Task: estimate the r2SCAN+rVV10//rev-vdW-DF2 result for the surface step TiI4* + SiI3* → TiI3* + SiI4* at the Si-terminated (210) surface of TiSi (axes b < c < a) (remark: the same calculation in rev-vdW-DF2 missed its lab check; an adsorbate has partly split; further bonds break past the saddle).
Answer: activation energy relative to the separately adsorbed reactants 0.45 eV

Task: estimate the r2SCAN-D4//ωB97X-D3(BJ) result for the gas-phase dissociative ionization e⁻ + AlCl(NMe2)2 → AlCl(NMe2) + NMe2⁺ (rearranged) + 2 e⁻ (remark: not checked against measurements).
Answer: 0 K thermochemical limit for the reaction 9.55 eV